Simulation summary

Pd8Se (I4/mmm) / r²SCAN / mean ε2 of the transitions between bands from 800 to 2500 nm 80.3 / mean absorption of a small sphere in water from 700 to 1350 nm 2.3 μm² per μm³ / mean absorption of a small sphere in water from 400 to 700 nm 16.3 μm² per μm³
HfNi12Zn3 (P4/mmm) / r²SCAN / mean ε2 of the transitions between bands from 800 to 2500 nm 54.6 / mean absorption of a small sphere in water from 700 to 1350 nm 3.4 μm² per μm³ / mean absorption of a small sphere in water from 400 to 700 nm 16.1 μm² per μm³
Sb2Se (P-3m1) / r2SCAN+D4 / mean ε2 of the transitions between bands from 800 to 2500 nm 20.9
Ni₅SiZn₂ (I4/mmm) / r²SCAN / mean ε2 of the transitions between bands from 800 to 2500 nm 38.3 / mean absorption of a small sphere in water from 700 to 1350 nm 4.1 μm² per μm³ / mean absorption of a small sphere in water from 400 to 700 nm 21.3 μm² per μm³